First-principles data

formula  symmetry  system  theory  remark  result
XeF2 adsorbate on a hydroxylated monoclinic HfO2(001) surface with a bridging OH coverage of 7.6 per nm²  -  coverage 0.95 per nm², reacted: split into Xe (unbound) and 2 × F (on Hf), 2 Xe-F bonds opened  RPBE-D3//r2SCAN+rVV10  not checked against measurements; other products may be lower  reactive adsorption energy relative to the gas-phase molecule (negative = exothermic) -1.25 eV
adatom on Ni(111)  -  reaction Ni(CH3COO)2* → Ni(CH3COO)2(g) at the added Ni atom (originally bonded to 3 Ni), A = 1.30 nm² per surface cell  RPBE//r2SCAN+rVV10  not checked against measurements; a structure isn't fully relaxed; another spin state is close in energy  E_des(etch product) 0.71 eV
GaN (gallium nitride)  -  vacancy–scandium defect pair (Vac_Ga–Sc_Ga), charge -2, spin 1/2, about C1 symmetry, nucleus: Ga with 4 N at 1.92 to 1.95 Å, 1.93 Å from the atom with the most spin  HSE06  the isotropic part lacks core polarization  smallest-magnitude principal value of the ⁶⁹Ga hyperfine tensor -90.4 MHz; intermediate-magnitude principal value of the ⁶⁹Ga hyperfine tensor -98.3 MHz; gallium-69 hyperfine parameter along the principal axis of strongest coupling -102 MHz
α-quartz SiO2(0001), 9.7 geminal silanols/nm², after OH → Cl exchange of 9.7 per nm²  -  one impact of a neutral 25 eV Ar atom, incident along the surface normal, aim point 0.1 Å from the topmost Si, trajectory 1.31 Å from Cl (1.5 Å above the top) and 0.10 Å from a top Si, T = 0 K, depth measured down from the topmost host atom (negative above)  r2SCAN molecular dynamics  one trajectory, not a mean  ΔPE at 36.6 fs 8.48 eV; ΔPE at 50.6 fs 10.69 eV; ΔPE at 65.7 fs 12.70 eV; ΔPE at 83.2 fs 12.92 eV; ΔPE at 101.2 fs 15.60 eV; ΔPE at 143.2 fs 13.31 eV
reaction CoCp(CO)2* → Co(cyclo[CCHCHCHCH])(CO)2* + H* on Co/Si-terminated CoSi(100) precovered with 14.1 Si per nm²  -  lateral cell area: 1.56 nm²  rev-vdW-DF2  this method missed its lab check on clean surfaces' barriers; the barrier may be too high, as the path starts above the reactants' lowest state; the surface itself rearranges  ETS relative to the gas-phase reactant 0.12 eV
Cd-site-doped CdTe (F-43m) with 2.3×10²⁰ In atoms per cm³ (1.56% of that sublattice)  -  ordered neutral dopants, r2SCAN+rVV10 lattice parameters of the pristine host, spin-orbit coupling neglected  TASK on r2SCAN geometries  not checked against measurements; its carriers are neither clearly free nor bound  spin magnetic moment per dopant atom 0.93 Bohr magnetons; magnetisation projected onto the In atom 0.16 Bohr magnetons; magnetic moment on the atoms neighboring In 0.31 Bohr magnetons
amorphous ternary oxide containing gallium and zinc in a mole ratio of 1 to 2  -  Zn atom (bonded to 4 O; 3.30 Å from the defect) at interstitial H (charge -1; as a hydroxyl; nearest metals Zn at 2.3 Å, Zn at 2.4 Å, Zn at 2.4 Å, Zn at 2.7 Å and Ga at 2.9 Å)  LAK on r2SCAN geometries  such values missed their lab check; a learned potential made the glass; it may ionize in a larger cell; metals trap two of the electrons, and in HSE06 such forms are almost never as stable as charge +1; includes a lasting rearrangement of the glass  ⁶⁷Zn NQCC (C_Q) 24.4 MHz
single cobalt adatom on the silicon (100)-(2×1) surface with one chlorine atom bonded to every dimer atom  -  reacted surface configurations included  HSE06+D3(BJ)//r2SCAN+rVV10  the same calculation in r2SCAN+rVV10 missed its lab check; an atom lies within the surface; it reacts with the surface, and a lower structure may well be missing  binding energy relative to the free atom (positive = bound) 2.46 eV
cubic diamond (carbon)  -  beryllium–beryllium defect pair (Be_C–Be_C), charge +1, spin 1/2, about Cs symmetry, nucleus: C with 3 C at 1.51 to 1.52 Å and 1 Be at 1.80 Å, with the most spin  HSE06  -  ¹³C hyperfine A-tensor eigenvalue closest to zero 54.2 MHz; middle principal component of the carbon-13 HFC tensor (ordered by magnitude) 55.2 MHz; principal ¹³C hyperfine coupling constant of largest magnitude 166 MHz; core polarisation term of the ¹³C isotropic HFCC -41.7 MHz
Ti (titanium)  P63/mmc  B interstitial at the 1/3⟨11-20⟩{1-100} edge dislocation, slip vector 1/3⟨11-20⟩, slip plane (1-100), dislocation line parallel to [0001], linear defect density 1 per 9.2 Å  PBEsol  -  dNN(B) in the bulk 2.15 Å; net charge on the boron atom from Löwdin population analysis, in the bulk -1.05 e
the aqueous oxidation of the Si-Ge bond of SiH(GeH3)(OH)-GeH3 (a cluster model of SiGe) by H2O2 with NH3  -  3 further explicit waters, etchant at 1 mol/L, its parts already together, multistep oxidation  PBE0-D3(BJ)/SMD//B3LYP-D4  this method missed its lab check; the change with temperature is unreliable; ωB97M-V's barriers for Ge and SiGe are far above those from measured etch rates  log₁₀(k_TST/s⁻¹) per bond (80 °C, [preassociated etchant] = 1 M) 5.7
sapphire (alumina)  -  germanium–fluorine defect pair (Ge_Al–F_O), charge +1, spin 1/2, about C1 symmetry, nucleus: F with 3 Al at 1.82 to 2.12 Å, part of the defect, 2.3 Å from the atom with the most spin  DD-PBE0 on HSE06 geometries  this charge is never the stable one  ¹⁹F isotropic hyperfine interaction A_iso 904 MHz; anisotropic hf coupling A_aniso of ¹⁹F (A∥ = A_iso + 2A_aniso) 109 MHz; local spin population from Voronoi analysis 0.095 electrons
AlN (aluminum nitride)  -  vacancy–magnesium defect pair (Vac_Al–Mg_Al), charge 0, spin 1, about Cs symmetry, nucleus: Al with 4 N at 1.85 to 1.90 Å, 4.65 Å from the atom with the most spin, mean of 2 alike  DD-PBE0 on HSE06 geometries  the ground state is unsure; may be spin-contaminated  ²⁷Al quadrupolar coupling constant 3.24 MHz; local spin population from Voronoi analysis -0.003 electrons
an extra La atom in amorphous HfO2  -  Fermi level at mid-gap  r2SCAN+rVV10 on r2SCAN geometries  not checked against measurements; a learned potential made the glass  lowest-energy charge state 3 e
clean Ru(0001)  -  one impact of a neutral 25 eV Kr atom, incidence ⊥ surface, top-layer Ru 0.77 Å off the incident axis, another Ru 1.30 Å off it at depth 2.0 Å, slab T = 0 K, depth from the top host atom (+ below, − above)  r2SCAN molecular dynamics  one trajectory, not a mean  nearest-neighbor distance dNN of the projectile at 53.8 fs 2.15 Å; nearest-neighbor distance dNN of the projectile at 78 fs 2.33 Å; nearest-neighbor distance dNN of the projectile at 97.4 fs 2.76 Å; nearest-neighbor distance dNN of the projectile at 117.1 fs 3.19 Å; nearest-neighbor distance dNN of the projectile at 155.4 fs 4.07 Å; nearest-neighbor distance dNN of the projectile at 174.5 fs 4.60 Å
lutetium-doped ZrO2 in the polar Pca2_1 phase, Lu on 6.25% of cation sites with compensating V_O on 1.56% of O sites  -  uniform cation-plane-crossing switching path through Pbcm (oxygen crosses), (001) film, ε_biax = +2%, one quasirandom Zr30Lu2O63 cell  HSE06 on r2SCAN+rVV10 geometries  -  theoretical Eg (at the transition state) 4.4 eV
decomposition of TiCl4* into TiCl3* and Cl* over Si-terminated C54 TiSi2(111) with N(CH3)2 preadsorbed at 3.7 × 10¹⁴ cm⁻²  -  lateral cell area: 1.36 nm²  r2SCAN+rVV10//rev-vdW-DF2  the same calculation in rev-vdW-DF2 missed its lab check on clean surfaces' barriers; the surface itself rearranges; the layer rearranges into a higher form than its reference, and a lower one may exist  activation energy from the adsorbed reactant 1.17 eV; ETS relative to the gas-phase reactant 0.41 eV
reaction Al(dmap)(CH3)* → Al(CH3)* + dmap* on Al-terminated Ni2Al3(10-11)  -  dmap: 1-dimethylamino-2-propoxide  harmonic transition-state theory on RPBE//rev-vdW-DF2  DFT didn't follow the whole path  log10 of the forward rate coefficient in s⁻¹ at 200 °C 2.1; log10 of the forward rate coefficient in s⁻¹ at 300 °C 3.9; log10 of the forward rate coefficient in s⁻¹ at 400 °C 5.2; log10 of the reverse rate constant in s⁻¹ at 300 °C, per site at unit coverages 1.0
3C-SiC  F-43m  Zn on Si's site, net spin 2 μB at charge 0 and 1 μB at charge -1  HISS  from an extrapolated curve; such barriers missed their lab check, and real ones can be far lower  Eb,n (classical, CC diagram, q = 0 before capture) 0.92 eV; classical barrier for hole capture at charge state -1 (configuration-coordinate diagram) 0.33 eV
β-gallium oxide  C2/m  silicon–carbon defect pair (Si_Ga–C_O), charge 0, spin 1/2, on the Ga site with 4 O at a mean 1.84 Å and the O site with 3 Ga at a mean 1.87 Å, about C1 symmetry, nucleus: O with 3 Ga at 1.85 to 1.93 Å, 2.76 Å from the atom with the most spin  HSE06  -  ¹⁷O A_iso -27.0 MHz; electron–nuclear dipolar coupling constant T for ¹⁷O (A∥ = A_iso + 2T) -6.91 MHz; CQ(¹⁷O) 6.52 MHz; ηQ 0.09; local spin population from Voronoi analysis 0.047 electrons; s-orbital spin population in the atom's PAW sphere 0.003 electrons
a-SiO2 with OH:Si = 1:6 (Si36O75H6 cell)  -  reaction Si-O + H2S → Si-SH + H-O of one molecule with one Si-O bond, local geometry of one site selected for a low transition state: Si–O 1.63 Å, Si–O–Si 136°, 4 O nearest neighbours at the attacked Si, 2 Si at the leaving O  rev-vdW-DF2 on r2SCAN+rVV10 geometries  barely checked against measurements; the glass is a bond-switching model; probably about 0.2 eV too low, to judge by coupled cluster on molecules  TS energy (relative to the isolated molecule and bare glass) 0.89 eV; reaction barrier measured from the molecule's most stable state beside the bond 1.22 eV
unpassivated germanium (100) in the p(2×2) tilted-dimer structure  -  Al atom (in C4H10AlO; bonded to O and C, and to 2 Ge of the surface) of the adsorbed product of the step AlMe2(OiPr) → AlMe(OiPr)* + Me*, θ = 0.78 nm⁻²  r2SCAN+rVV10  the product may have lower forms  Al-O bond distance 1.80 Å; Al-C bond distance 1.94 Å; shortest Al–Ge_surf bond distance 2.43 Å; length of the longest bond from aluminum to surface germanium 2.73 Å; vertical position with respect to the top non-H surface atom prior to adsorption 0.8 Å
the reaction CH3CH(CH3)OH* → CH3CH(CH3)O* + H* on Si/Ti-terminated Ti5Si3(0001)  -  -  rev-vdW-DF2  the program warned about an electronic state; the saddle is mainly another motion than the bond's breaking  O–H distance in the transition state, breaking bond 1.05 Å; transition-state imaginary-mode wavenumber with immobile slab atoms, sign dropped 23 1/cm; net Bader charge of the adsorbate at the transition state -0.22 e; ΔE_ZPE‡ for the forward reaction -0.10 eV
HfSiO4  I41/amd  Sn on Hf's site, charge -1, spin 1/2, about D2d symmetry, nucleus: O with 1 Si at 1.61 Å, 1 Hf at 2.08 Å and 1 Sn at 2.39 Å, 2.39 Å from the atom with the most spin, mean of 4 alike  r2SCAN on HSE06 geometries  this charge is never the stable one; in a test radical the isotropic part was over 25% off the all-electron value  ¹⁷O A_iso -29.1 MHz; electron–nuclear dipolar coupling constant T for ¹⁷O (A∥ = A_iso + 2T) -6.35 MHz